Computed values

[PBEsol on rescaled r2SCAN geometries] Nb in Im-3m, bound vacancy–carbon pair, C adjacent to 6 Nb, including the cost of creating the vacancy, diamond as the carbon source (remark: not checked against measurements): E_sol (no ZPE) = 1.67 eV
[DFT-HSE06] HfO2 in Pca21, hafnium-vacancy-assisted migration of hafnium-site titanium, path: the lowest for long-range travel along one line, charge -4 (remark: a rival form or path lies close; not checked against measurements): lowest principal value of the migration dipole tensor, P_saddle − ⟨P_ground⟩ with the ground state averaged over its orientations (positive when it dilates the lattice) = -13.1 eV, middle eigenvalue of ΔP = P_saddle − ⟨P_ground state⟩, with ⟨ ⟩ the average over orientations (positive for lattice expansion) = -10.4 eV, maximum eigenvalue of the elastic dipole difference P_saddle − ⟨Pgs⟩, with ⟨ ⟩ the average over orientations (positive = expansive) = 8.7 eV
[PBE0-D3(BJ)] gaseous Sr(OAc)2: shortest centre–ligand Sr–O bond length = 2.421 angstrom, largest Sr-O separation between central Sr and a ligand O = 2.424 angstrom, intrinsic atomic orbital partial charge on the central strontium = 1.84 e, QTAIM charge on the central Sr = 1.70 e
[r2SCAN ΔSCF on r2SCAN+rVV10 geometries] hydroxylated monoclinic ZrO2(-111) surface (4.5 bridging OH/nm²), surface Zr atom (bonded to 6 O, and to Cl of the adsorbate; 1.6 Å below the adsorbate-free surface's top heavy atom; one of 2 alike) beside reacted SiHCl3 (split into Cl2HSi (on O and Zr) and Cl (on Zr)), 0.75 nm⁻² coverage (remark: its lab check passed, but had no case like this; other products may be lower; less sure for a transition metal in a compound): Zr 3d5/2 binding energy shift relative to the substrate peak = 0.16 eV, initial-state contribution to the substrate-referenced zirconium 3d5/2 binding-energy shift = 0.11 eV, final-state relaxation term in BE(Zr 3d5/2) − BE(substrate Zr 3d5/2) = 0.05 eV
[DFT-r2SCAN] Σ3 (11-1)/(-1-15)[1-10] asymmetric tilt interface of CsCl-structured NiAl (remark: not checked against measurements): grain-boundary energy γGB = 0.619 J/m^2, Vxs/A = 0.17 angstrom
[rev-vdW-DF2] CH3CC* on ScSi(010) (Sc/Si termination, cell with c < a < b) (remark: this method missed its lab check): formation energy referenced to gas-phase CH4 and H2 = 3.46 eV
[DFT-PBEsol] TiO2:Zn,W (rutile, 1 Zn_Ti + 1 W_Ti in 8 f.u.), lowest-energy config. found, stress = 0, SG P1, ideal rutile axes, a ≤ b (remark: the same calculation in r2SCAN+rVV10 missed its lab check; functionals give different space groups; the cell is polar, so this may be a frozen ferroelectric's response; undoped rutile TiO2 comes out much too soft): soft-mode frequency along the a axis = 19 cm^-1, polar soft-mode frequency ωSM along b = 19 cm^-1, ω_soft (E ∥ c) = 120 cm^-1, soft-mode fraction of the ionic dielectric tensor component ε_ion,aa = 0.68, soft-mode share of the b-axis lattice permittivity = 0.70, fractional soft-mode contribution to ε_ion along c = 0.24
[rev-vdW-DF2] CF* → C* + F* on W(110): carbon-fluorine distance in the activated complex (bond being broken) = 1.67 angstrom, abs(ν_imag) at the TS, rigid slab = 281 cm^-1, net adsorbate charge at the transition state from Bader analysis = -1.42 e, ZPE difference between transition state and initial state = -0.04 eV
[RPBE on r2SCAN geometries] TiN in Fm-3m, Nb substituting for Ti at the unstable stacking fault for 1/2[1-10] slip on (110) (remark: not checked against measurements): segregation energy at the site closest to the fault plane (negative = bound) = -0.109 eV
[DD-r2SCAN] 4H-SiC in P63mc, silicon-site arsenic paired with hydrogen in an interstitial position, lowest formation energy configuration for each q (remark: the pair may not be bound; not checked against measurements): defect relaxation volume in charge state +2 at EF = E_VBM = 4.2 Å^3, trace of the relaxation volume tensor for q = +2, EF at the CBM = 5.1 Å^3, formation energy shift per percent of tensile biaxial (001) strain, q = +2, at EF = EV = -170 meV/%, dE_f/dε for uniaxial stress ∥ [100] (ε > 0 in tension, q = +2, EF = E_VBM, min. over orientations) = -105 meV/%, max. dE_f/dε over orientations (uniaxial stress ∥ [100], tensile ε > 0, q = +2, EF = E_VBM) = -45 meV/%
[ωB97X-D3(BJ)] gaseous VCl3(NMe2), name: trichloro(dimethylamido)vanadium: vibrational zero-point energy = 2.369 eV
[r2SCAN-D4//ωB97X-D3(BJ)] gas-phase ion-pair formation e⁻ + MoO2Cl(OiPr) → MoO2(OiPr)⁺ + Cl⁻ + e⁻ (remark: not checked against measurements): thermodynamic threshold energy at 0 K = 9.14 eV